[vdW-DF2] SnV2S5Te [P3m1], under biaxial strain of +1% in the (0001) plane: DOS near EF (about ±0.2 eV) = 0.331 states/eV per atom, spin polarization ratio near the Fermi energy = 37.57 %, highest spin moment of any atom = 1.217 Bohr magnetons, energy difference ΔE with respect to the unstrained lattice = 1.937 meV per atom, ⟨σ∥⟩ (tension positive) = 1.377 GPa